With PBEsol on rescaled r²SCAN geometries, we obtain for an unsupported 1.3-nm-thick nanosheet with (110) faces, made of Al-Sc compound Al3Sc (Pm-3m) (9 atomic layers, both faces Al-terminated, with 4.2 O atoms/nm² adsorbed in an ordered layer on the top face) a DOS at EF per conductor atom of 0.466 states/(eV atom).
With ωB97M-V//ωB97X-D3(BJ), we obtain for the gas-phase dissociation WCl5(py)⁺ → WCl4(py) + Cl⁺ (py: pyridine) (remark: not checked against measurements; far from the other functionals) a dissociation energy at 0 K of 7.55 eV.
Calculations on one H2 molecule in GeO2 in the amorphous state (at one cell's bottleneck, in a ring of 9 Ge and 9 O atoms, centred 2 Å from the nearest atom of the undisturbed glass, closest contact H to O 2.09 Å) with transition-state theory on r²SCAN+rVV10 (remark: not checked against measurements; a learned potential made the glass; uncertain by an order of magnitude or more; a real film may be far more permeable) yield a common logarithm of that cell's permeation coefficient in mol/(m s Pa) for a dilute gas at 25 °C of -24.0, a common logarithm of that cell's permeation coefficient in mol/(m s Pa) for a dilute gas at 200 °C of -20.0 and a common logarithm of that cell's permeation coefficient in mol/(m s Pa) for a dilute gas at 400 °C of -18.0.
With r²SCAN+rVV10, we obtain for a lone manganese adatom on monolayer WS2 (remark: functionals disagree on its spin) a nearest-neighbour distance to S at the saddle point for the most facile hop of 2.58 Å, an elevation above the unadsorbed surface's outermost atom at the activated state of the easiest hop of 2.05 Å, a Bader charge at the transition state for the most favourable hop of 0.60 e and a magnitude of the adatom's Hirshfeld spin moment at the transition state of the lowest-barrier hop of 5.29 μB.
Calculations on the complex formed by a substitutional vanadium impurity at the silicon site and a substitutional germanium impurity at the silicon site in 4H-SiC (4H polytype, charge 0, spin 1/2, on the hexagonal site of Si and the quasi-cubic site of Si, about Cs symmetry, nucleus: V with 4 C at 1.95 to 1.98 Å, part of the defect and with the most spin) with r²SCAN on HSE06 geometries (remark: not checked against measurements) yield a ⁵¹V nuclear quadrupole coupling constant (NQCC) of -5.80 MHz.
Calculations on an O atom (bonded to 1 In, 1 Ga and 2 Zn; 2.78 Å from the defect) at an O vacancy holding two H (charge +2; as one H on metal and a hydroxyl; the missing O was bonded to 2 In, 1 Ga and 1 Zn; nearest metals In at 2.2 Å, Zn at 2.2 Å, In at 2.3 Å, Ga at 2.3 Å and In at 3.4 Å) in amorphous In-Ga-Zn oxide (In:Ga:Zn = 5:1:3) with r2SCAN meta-GGA (remark: not checked against measurements; a learned potential made the glass; without the cell's charged background, about 0.2 eV higher per unit of positive charge; with the core hole its sign may differ) yield an initial-state oxygen 1s core-electron binding energy minus its mean value in the film without defects of 0.21 eV and an O 1s binding energy shift in the initial-state approximation, relative to the same atom without the defect of 0.28 eV.
With optB88-vdW//rev-vdW-DF2, we obtain for the reaction Ni(Me-amd)2(g) + 3 chd(g) → Ni(s) + 3 C6H6(g) + 2 C2H4(g) + 4 HCN(g) + 6 H2(g) (Me-amd: N,N'-dimethylacetamidinate, chd: 1,3-cyclohexadiene) (remark: this method missed its lab check, putting depositions too far uphill) a ΔEel for the reaction of 6.13 eV, a reaction Gibbs energy at 200 °C with all gaseous species at partial pressures of 1 bar of -2.65 eV, a reaction Gibbs energy at 300 °C with all gaseous species at partial pressures of 1 bar of -4.13 eV and a reaction Gibbs energy at 400 °C with all gaseous species at partial pressures of 1 bar of -5.62 eV.
With HSE06 hybrid DFT, we obtain for a nearest-neighbor S_As–O_As pair in gallium arsenide GaAs (charge +1, spin 1/2, about Cs symmetry, nucleus: As with 4 Ga at 2.44 to 2.48 Å, 2.48 Å from the atom with the most spin, mean of 2 alike) (remark: this charge is never the stable one) a CQ(⁷⁵As) of 28.8 MHz, an EFG asymmetry parameter η of 0.51, a Voronoi spin population of the atom of 0.087 electrons, a Ns↑ − Ns↓ in the atom's PAW sphere of 0.006 electrons, a net p-electron spin within the atom's projector augmented-wave sphere of 0.041 electrons and a d-projected spin magnetization within the atom's PAW sphere of 0.001 electrons.
Calculations on an F atom (in C5HF6O2; bonded to C; one of 6 alike) of reacted hexafluoroacetylacetone (enol) (split into C5HF6O2 (on Hf) and H (on O)) on amorphous HfO2 with 6.7 OH per nm² (coverage 0.84 per nm²) with HSE06 ΔSCF on r²SCAN+rVV10 geometries (remark: not checked against measurements; one small patch, and a learned potential made the glass; other products may be lower) yield a F 1s chemical shift relative to F bonded to C in gas-phase Hhfac, mean over 6 alike atoms of -1.72 eV.
Calculations on an O atom (bonded to 3 In at 2.05 to 2.12 Å) in amorphous In-Zn oxide (In:Zn = 2:1) (defect-free, quenched sample 5) with HSE06 on r²SCAN geometries (remark: such values missed their lab check; a learned potential made the glass) yield a ¹⁷O quadrupolar coupling constant C_Q of 5.82 MHz.
Calculations on t-ZrO2:Sr (P42/nmc) with 6.25% Sr on the cation sublattice and 3.12% charge-compensating V_O on the O sublattice (clamped to the polar phase's (111) plane at 0% biaxial strain, in its own lowest orientation, one quasi-random Zr30Sr2O62 cell) with GGA-PBEsol (remark: the same calculation in r2SCAN+rVV10 missed its lab check) yield a ΔE relative to the polar Pca2_1 film of -10.5 meV per formula unit.
Calculations on a germanium vacancy close to the Ge(001)/GeO2 interface (0.9 Å into the Ge from interface 1, at a site bonded to 2 Ge + 2 O) with r2SCAN meta-GGA (remark: one site in one model; includes a wider rearrangement of the stack; the carrier is trapped on other atoms nearby; not converged with the cell's size; the same calculation in HSE06 missed its lab check) yield a spacing of the (q/q−1) and (q+1/q) charge transition levels, U_eff = ε(q/q−1) − ε(q+1/q), at q = -2 of 0.52 eV.
With r²SCAN+rVV10, we obtain for initially bare rutile TiO2(110), after replacing 0.9 O per nm² by S (1.15 nm² cell) (remark: from a provisional projection; sensitive to the slab's thickness) a mean ICOHP per S-Ti bond, added S with 2 Ti neighbors of -4.31 eV and a mean ICOBI per S–Ti bond, added S with 2 Ti neighbors of 1.01.
Calculations on an O atom (bonded to 1 In, 2 Ga and 1 Zn at 1.88 to 2.42 Å) in amorphous In-Ga-Zn oxide (In:Ga:Zn = 2:3:1) (defect-free, quenched sample 3) with HSE06 on r²SCAN geometries (remark: such values missed their lab check; a learned potential made the glass) yield a ¹⁷O quadrupolar coupling constant C_Q of 3.70 MHz.
With RPBE//rev-vdW-DF2, we obtain for CH2CNH_ads on platinum (111) (remark: the same calculation in rev-vdW-DF2 missed its lab check on binding energies) a Gibbs adsorption energy within the harmonic approximation at 200 °C and 10 Pa of 0.54 eV, a Gibbs adsorption energy within the harmonic approximation at 300 °C and 10 Pa of 0.83 eV and a Gibbs adsorption energy within the harmonic approximation at 400 °C and 10 Pa of 1.12 eV.
With RPBE, we obtain for a Si dangling bond back-bonded to three N atoms near the interface of Si3N4 on the polar faces of Al0.25Ga0.75N (5.1 Å into the amorphous Si3N4 from interface 2, the N face, (000-1), of Al0.25Ga0.75N against Si3N4, total charge 0, reaction: Si• + NH3 → Si-NH2 + H) (remark: one path at one site in one model; the bonds that change differ from those named; not checked against measurements) an Ea,rev of 0.00 eV.